First-principles data

magnesium hexafluorozirconate (MgZrF₆) in P2₁/c, monoclinic was studied in r²SCAN, where its crystallographic density D_x equals 3.14 g cm⁻³, its decomposition energy (negative if stable) equals -3 meV atom⁻¹ and its cohesive energy equals 5.54 eV atom⁻¹.
Ta5Au4C3 in P-3m1 was studied in r²SCAN, where its crystallographic density D_x equals 16.32 g cm⁻³, its decomposition energy (negative if stable) equals 23 meV atom⁻¹, its cohesive energy equals 6.81 eV atom⁻¹ and its Fermi-level density of states equals 0.53 per eV per atom.
RhTa₆S₂ in I4/mmm, tetragonal was studied in rev-vdW-DF2, where its crystallographic density D_x equals 13.66 g cm⁻³, its decomposition energy (negative if stable) equals 93 meV atom⁻¹ and its Fermi-level density of states equals 0.74 per eV per atom.
Within r²SCAN, platinum (Pt) in Pm3̄n, cubic is found to have a crystallographic density D_x of 20.44 g cm⁻³, a decomposition energy (negative if stable) of 274 meV atom⁻¹, a cohesive energy of 5.41 eV atom⁻¹ and a Fermi-level density of states of 1.72 per eV per atom. In the lab, Pt (cubic, Fm-3m) shows a density of 21450 kg/m³ (293 K). In the lab, Pt (fcc, Fm-3m) shows a cohesive energy of 564 kJ/mol.
La3Y2Ga3O12 in Ia-3d was studied in r²SCAN, where its crystallographic density D_x equals 5.85 g cm⁻³, its decomposition energy (negative if stable) equals -13 meV atom⁻¹ and its cohesive energy equals 6.34 eV atom⁻¹.
MnAlTi5TaO16 in Cmm2 was studied in r2SCAN+U, where its crystallographic density D_x equals 5.10 g cm⁻³ and its decomposition energy (negative if stable) equals 24 meV atom⁻¹.
Within r²SCAN, Pt₃Rh₃Ni₂ in Im3̄m, cubic is found to have a crystallographic density D_x of 15.32 g cm⁻³, a decomposition energy (negative if stable) of 33 meV atom⁻¹, a cohesive energy of 5.38 eV atom⁻¹ and a Fermi-level density of states of 1.12 per eV per atom.
Within r²SCAN, Cd₂Hf₂Sc₅B₁₂ in P3̄m1, trigonal is found to have a crystallographic density D_x of 6.34 g cm⁻³, a decomposition energy (negative if stable) of 23 meV atom⁻¹, a cohesive energy of 6.05 eV atom⁻¹ and a Fermi-level density of states of 0.32 per eV per atom.
Within r²SCAN, Zn(OH)Cl in Pbca is found to have a crystallographic density D_x of 3.59 g cm⁻³, a decomposition energy (negative if stable) of -17 meV atom⁻¹ and a cohesive energy of 3.34 eV atom⁻¹.
IrCeBa₂O₆ in Fm3̄m, cubic was studied in r2SCAN+U, where its crystallographic density D_x equals 7.78 g cm⁻³, its decomposition energy (negative if stable) equals -4 meV atom⁻¹ and its Fermi-level density of states equals 0.37 per eV per atom.
Within rev-vdW-DF2, PtBr2F2 in C2/c is found to have a crystallographic density D_x of 6.16 g cm⁻³ and a decomposition energy (negative if stable) of 32 meV atom⁻¹.
Within r2SCAN+rVV10, Nb₂₁ZrS₃₆F₇ in Cm, monoclinic (no spin) is found to have a crystallographic density D_x of 3.48 g cm⁻³, a cohesive energy of 5.64 eV atom⁻¹ and a Fermi-level density of states of 0.269 per eV per atom.
Within r²SCAN, Al₁₆Gd₁₂Si₃O₄₈ in R3, rhombohedral is found to have a crystallographic density D_x of 5.93 g cm⁻³, a decomposition energy (negative if stable) of 31 meV atom⁻¹ and a cohesive energy of 6.71 eV atom⁻¹.
Within r2SCAN+rVV10, ScSbS₃ in P2₁/m, monoclinic is found to have a crystallographic density D_x of 3.76 g cm⁻³, a decomposition energy (negative if stable) of 48 meV atom⁻¹ and a cohesive energy of 4.47 eV atom⁻¹.
Within r²SCAN, Co₇Si₁₈ in R3̄m, rhombohedral is found to have a crystallographic density D_x of 4.51 g cm⁻³, a decomposition energy (negative if stable) of 37 meV atom⁻¹, a cohesive energy of 4.98 eV atom⁻¹ and a Fermi-level density of states of 0.25 per eV per atom.
Within r2SCAN+rVV10, Ag16Cd7RuSi8Te8Se24 in Cm is found to have a crystallographic density D_x of 5.67 g cm⁻³, a decomposition energy (negative if stable) of 100 meV atom⁻¹, a cohesive energy of 3.27 eV atom⁻¹ and a Fermi-level density of states of 0.00 per eV per atom.